{"formula": "FeVSiO4", "sg": "C2/c, no. 15", "xc": "r²SCAN+U", "ΔE_f [eV/atom]": -2.4}
{"formula": "LaNi2Sn2", "sg": "P4/nmm", "xc": "DFT-r2SCAN", "cell volume per atom [Å³ per atom]": 20}
{"formula": "Mn2Co4GaAs", "sg": "P4/mmm", "xc": "DFT-r2SCAN", "mass density [g cm⁻³]": 8.82, "energy above the lowest-energy combination of other phases [meV per atom]": -7, "cohesive energy [eV/atom]": 4.13, "D(E_F) [per eV per atom]": 0.34}
{"formula": "MgMoO4", "sg": "F-43m", "xc": "DFT-HSE06", "ΔE_f [eV/atom]": -2.3, "experiment": "MgMoO4 (C2/m): formation enthalpy -329.9 kcal/mol (298 K)"}